At the PBEsol+DMFT level, L10 CoPt shows a largest long-lived d-shell local moment in the paramagnetic state of 1.413 Bohr magnetons, a largest instantaneous d-shell magnetic moment of 1.852 Bohr magnetons and a mass enhancement m*/m of 3.300.
According to rVV10, Ga2 In2 S1 Te5 in Cm has a computed E_g of 0.00 eV.
At the DFT-r2SCAN level, Ca3AgMg2 in P4/mmm (on the lattice of Ca3AgIn2) shows a density of states within about 0.2 eV of the Fermi energy of 0.762 states/eV per atom, a direction-averaged ω_p of 5.394 eV, an unscreened plasma energy in the basal plane of 5.455 eV, an intraband plasma frequency ω_p (E ∥ c) of 5.271 eV, a direction-averaged ρλ of 11.67 10⁻¹⁶ Ω m² and a product of resistivity and electron mean free path in the ab plane of 11.46 10⁻¹⁶ Ω m².
According to PET-OMat-S (machine-learned potential), intermetallic Mn3Ga2Al in Cmmm (shear strain of +4.5% between the [010] and [001] directions) (remark: without LO-TO splitting) has a maximum zone-center phonon frequency (no LO-TO splitting) of 329 cm⁻¹.